r²SCAN gives a Zn atom (bonded to 5 O at 1.94 to 2.32 Å) in amorphous InGaZnO4 (cooled at 3 K/ps) (defect-free, quenched sample 5) (remark: such values missed their lab check; a learned potential made the glass) a quadrupole coupling C_Q of ⁶⁷Zn of -14.9 MHz and a field-gradient asymmetry η of 0.47.